Computed values

[r2SCAN molecular dynamics] fluorinated bixbyite In2O3(111), with 10.1 F per nm², recoil ejection of F from the surface, kick along the outward normal to the F atom, which has 1 F-In bond to the surface and is outermost, 1.78 nm² cell at 0 K (remark: not checked against measurements; from the kinematics of one elastic head-on hit from behind, so not a sputtering threshold): minimum He ion energy to give the threshold recoil = 7.35 eV, minimum Ne ion energy to give the threshold recoil = 4.23 eV, minimum Ar ion energy to give the threshold recoil = 4.83 eV, minimum Kr ion energy to give the threshold recoil = 7.01 eV, minimum Xe ion energy to give the threshold recoil = 9.56 eV, minimum electron energy to give the threshold recoil = 35.3 keV
[r2SCAN molecular dynamics] initially clean Al(110) surface with F at a coverage of 8.9 × 10¹⁴ cm⁻², recoil ejection of F from the surface, kick along the outward normal to the F atom, which has 1 F-Al bond to the surface and is outermost, 0.90 nm² cell at 0 K (remark: this method missed its lab check on differences between elements' cohesive energies; from the kinematics of one elastic head-on hit from behind, so not a sputtering threshold): minimum He ion energy to give the threshold recoil = 14.5 eV, minimum Ne ion energy to give the threshold recoil = 8.37 eV, minimum Ar ion energy to give the threshold recoil = 9.57 eV, minimum Kr ion energy to give the threshold recoil = 13.9 eV, minimum Xe ion energy to give the threshold recoil = 18.9 eV, minimum electron energy to give the threshold recoil = 67.9 keV